First-principles data

DFT (PBEsol) predicts that randomly distributed substitutional Ni on Mo sites in molybdenum (Im-3m, #229) (concentration of 12.0 per 100 host sites) has a root mean square deviation (RMSD) of atomic positions from the lattice sites of 0.07 Å and a largest principal strain against the perfect crystal at equal volume, in any cell, uncertain by up to 2 points of 0.5 %. rev-vdW-DF2//r2SCAN+rVV10 gives the reaction S(g) → S(surface) on initially clean Ag(111) after adsorption of 6.9 S atoms per nm² (0.86 nm^2 surface supercell) (remark: r2SCAN+rVV10 missed its lab check; a rebuilt layer, which a real surface needn't reach) a mean differential reaction energy over the range from zero to this coverage of -3.63 eV. r2SCAN+rVV10 gives an F atom (in FN; bonded to N) of reacted NF3 (split into FN (on As and Ga) and 2 × F (on Ga)) on bare GaAs(110) surface (surface coverage 0.74 nm⁻²) (remark: other products may be lower) a fluorine–nitrogen bond length of 1.41 Å and a height relative to the topmost heavy atom of the surface before adsorption of 1.8 Å. r2SCAN+rVV10//rev-vdW-DF2 predicts that SiHCl3* → SiCl3* + H* on the Si-terminated TaSi2(10-12) surface with 7.9 CH3O/nm² preadsorbed (cell cross-section 1.53 nm^2) (remark: the same calculation in rev-vdW-DF2 missed its lab check on clean surfaces' barriers; the surface itself rearranges; the layer rearranges into a lower form than its reference; an adsorbed state may be short-lived; the layer has a lower arrangement that the search missed; counts from the reactant's rearranged layer; the search may have missed a lower arrangement of the layer; may include a further rebuilding of the surface; the barrier may be too low, as DFT didn't follow the whole path) has a reaction barrier measured from the adsorbed reactant of 0.68 eV. LAK ΔSCF on r2SCAN geometries gives an O atom (bonded to 1 Ti at 2.04 Å, 2 Hf at 2.12 to 2.20 Å and 1 La at 2.51 Å; bonded to the added La; 2.1 Å into the amorphous HfO2 from the electrode's outer plane) at La on Hf's site (2.7 Å into the amorphous HfO2 from the electrode's outer plane) in a stack of Ti3AlC(001)/amorphous HfO2/Ti3AlC(001) (remark: atoms' shifts narrowly missed their lab check; one small model of the interface; the stack's own moments are left out; the oxide's binding energies are probably too high) an O 1s core-electron binding energy (CEBE) from the Fermi level, with one-line calibration to experiment of 531.24 eV. HSE06 on r2SCAN geometries predicts that an O atom (bonded to 3 Ga; 1.98 Å from the defect) at interstitial H (charge -1; as a hydroxyl; nearest metals Zn at 2.3 Å, Ga at 2.4 Å, Zn at 2.9 Å, Ga at 2.9 Å and Ga at 3.1 Å) in non-crystalline Ga-Zn oxide of metal composition Ga:Zn = 2:1 (remark: such values missed their lab check; a learned potential made the glass; metals trap two of the electrons; includes a lasting rearrangement of the glass) has a ¹⁷O quadrupole coupling C_Q (eQV_zz/h) of 4.66 MHz. LDA on r2SCAN+rVV10 geometries gives a short-circuited Cu(001)/PbZr0.5Ti0.5O3(001)/Cu(001) capacitor with a tetragonal P4mm film (16 cation planes thick, ending in (Zr,Ti)O2 below and PbO above, ordered alloy, fcc Cu strained to fit the film, single domain, polarized toward the top interface) (remark: the same calculation in HSE06 missed its lab check) an electron SBH at the interface on the tail side of the polarization vector of 1.16 eV, an electron injection barrier at the electrode to which the polarization points of 0.70 eV, a hole Schottky barrier height with polarization pointing away from the interface of 1.19 eV and a Schottky barrier for holes ΦBp (P toward the contact) of 1.65 eV. transition-state theory on rev-vdW-DF2//r2SCAN+rVV10 predicts that the reaction O-Ti(C5H5)(NMe2)2* + H2O → O-Ti(C5H5)(NMe2)(OH)* + HNMe2 (co-reactant's ligand exchange; following O-H* + TiCp(NMe2)3 → O-Ti(C5H5)(NMe2)2* + HNMe2; the grafted Ti is bonded to one O of the surface) on α-cristobalite SiO2(101) at a hydroxyl coverage of 4.9 nm⁻² (one OH per silanol Si) (slab area 1.63 nm² per cell) (remark: r2SCAN+rVV10 missed its lab check on barriers; a higher saddle may lie on the way; a lower path may exist) has a log10 surface reaction rate constant (s⁻¹, from the adsorbed state, 300 °C) of 5.6 and a log10 surface reaction rate constant (s⁻¹, from the adsorbed state, 400 °C) of 6.7. binary-encounter-Bethe (BEB) theory on Hartree-Fock orbitals with an ωB97M-V threshold gives gaseous MgCp(SiH3) (name: (cyclopentadienyl)(silyl)magnesium) (remark: not checked against measurements) a σ_ion (total, electron impact, 70 eV) of 17.9 Å², a σ_ion (total, electron impact, 100 eV) of 16.9 Å², a σ_ion (total, electron impact, 200 eV) of 12.9 Å², a σ_ion (total, electron impact, 500 eV) of 7.31 Å² and a σ_ion (total, electron impact, 1000 eV) of 4.37 Å². r2SCAN meta-GGA gives an O atom (neighbours Ga at 1.84 Å (which has 4 O), Ga at 1.91 Å (5 O), In at 2.22 Å (5 O); 2.49 Å from the defect) at an O vacancy (charge 0; the missing O was bonded to 1 In and 2 Ga; nearest metals Ga at 1.5 Å, In at 1.9 Å, Ga at 2.4 Å, Ga at 3.3 Å and Ga at 3.7 Å) in amorphous multicomponent oxide with In, Ga and Zn cations in a mole ratio of 2:3:1 (remark: such values missed their lab check; a learned potential made the glass) a ¹⁷O quadrupole coupling C_Q (eQV_zz/h) of 5.31 MHz and an EFG asymmetry parameter η of 0.01. r2SCAN on r2SCAN+rVV10 geometries predicts that the reaction Nb-O + CH3OH → Nb-OCH3 + H-O of one molecule with one Nb-O bond in glassy Nb2O5 (one typical bond, r = 2.15 Å, θ(Nb–O–Nb) = 118°/131° to it, nearest neighbors of attacked Nb: 6 O, of leaving O: 3 Nb) (remark: the same calculation in r2SCAN+rVV10 missed its lab check on reaction energies; a learned potential made the glass; other bonds change too; the search is unsure in glasses with a metal; the attacked bond doesn't fully break) has a net reaction energy E_rxn (reference: molecule in vacuum and empty glass matrix, negative values favorable) of 1.22 eV. RPBE-D3(0) on r2SCAN+rVV10 geometries predicts that a single CO2 molecule on freestanding single-layer 1H-MoS2 with a one-ring pore removing three Mo and three S columns (remark: r2SCAN+rVV10 missed its lab check on the few such cases measured; the empty sheet may be in a higher spin state; one such state, which may not be the lowest) has a chemisorbed-state energy referenced to the gas phase of -2.19 eV.